Simulation summary

crystal & case & method & remark & areal density of N(film)–Mo(electrode) contacts [per nm²] & min. contact length (film N to electrode Mo) [Å] & average N–Mo contact length (N in the film, Mo in the electrode) [Å] & areal density of Y(film)–Mo(electrode) contacts [per nm²] & min. contact length (film Y to electrode Mo) [Å] & average Y–Mo contact length (Y in the film, Mo in the electrode) [Å] \\
\hline
a shorted capacitor of wurtzite Al0.67Sc0.33N (0001) between Mo(110) electrodes & 8 cation planes thick, ordered alloy with zigzag chains of the rarer cation, bcc Mo strained to fit the film, single domain, with Y in place of all the outermost cations at its top interface, polarized toward the top interface, at the interface that the polarization points toward & r2SCAN+rVV10 & not checked against measurements; an interface reacted & 7.2 & 2.09 & 2.14 & 42.2 & 2.97 & 3.56 \\